{"formula": "Mg4AgSb3", "sg": "R3m", "xc": "r²SCAN+rVV10", "net magnetization [μB/atom]": 0.00}
{"formula": "WAl2O6", "sg": "No. 162", "xc": "HSE06", "net magnetization [μB/atom]": 0.00}
{"formula": "NaGa3Si2N6", "sg": "P31m", "xc": "r2SCAN", "net magnetization [μB/atom]": 0.00}
{"formula": "Ga4CoCr", "sg": "No. 123", "xc": "r2SCAN", "net magnetization [μB/atom]": 0.00}
{"formula": "Ru2VB", "sg": "No. 64", "xc": "r2SCAN", "remark": "the magnetic order is undecided", "net magnetization [μB/atom]": 0.00}
{"formula": "FeMn3Ge3", "sg": "No. 162", "xc": "r2SCAN", "remark": "the magnetic order is undecided", "net magnetization [μB/atom]": 1.71}
{"formula": "GaTa3BaN", "sg": "No. 4", "xc": "r2SCAN", "net magnetization [μB/atom]": 0.00}
{"formula": "Fe3AgS5", "sg": "No. 4", "xc": "r2SCAN", "net magnetization [μB/atom]": 0.00}
{"formula": "SnIrNiMnV4", "sg": "No. 129", "xc": "r2SCAN", "net magnetization [μB/atom]": 0.18}
{"formula": "MoCaSrO5", "sg": "No. 19", "xc": "r²SCAN+rVV10", "net magnetization [μB/atom]": 0.00}
{"formula": "RhAg2SiSe5", "sg": "No. 11", "xc": "HSE06+D3", "net magnetization [μB/atom]": 0.00}
{"formula": "YFe3Si2", "sg": "P63/mmc", "xc": "r2SCAN", "net magnetization [μB/atom]": 0.98}
{"formula": "Ta2ON2", "sg": "No. 115", "xc": "r2SCAN", "net magnetization [μB/atom]": 0.00}
{"formula": "InCa3SbTe3", "sg": "No. 221", "xc": "r²SCAN+rVV10", "net magnetization [μB/atom]": 0.00}
{"formula": "MnLa6Te2", "sg": "No. 189", "xc": "r2SCAN", "net magnetization [μB/atom]": 0.02}
{"formula": "V2B2O5", "sg": "No. 14", "xc": "r²SCAN+U", "net magnetization [μB/atom]": 0.00}
{"formula": "V3MnCu2S8", "sg": "No. 160", "xc": "r²SCAN+rVV10", "net magnetization [μB/atom]": 0.57}
{"formula": "SiP2N4S", "sg": "P21", "xc": "r2SCAN", "net magnetization [μB/atom]": 0.00}
{"formula": "Mn2SBr2", "sg": "No. 119", "xc": "r²SCAN+rVV10", "net magnetization [μB/atom]": 0.00}
{"formula": "Mg2Y2BaC3", "sg": "No. 1", "xc": "r2SCAN", "net magnetization [μB/atom]": 0.00}
{"formula": "ReLiO4", "sg": "No. 20", "xc": "r2SCAN", "net magnetization [μB/atom]": 0.00}
{"formula": "antiperovskite ZnMn3N", "xc": "r2SCAN", "net magnetization [μB/atom]": 0.00}
{"formula": "Zr6NS8O33F9", "sg": "No. 1", "xc": "r2SCAN", "net magnetization [μB/atom]": 0.00}
{"formula": "NbHf2Co2N5", "sg": "No. 164", "xc": "r2SCAN", "remark": "the magnetic order is undecided", "net magnetization [μB/atom]": 0.40}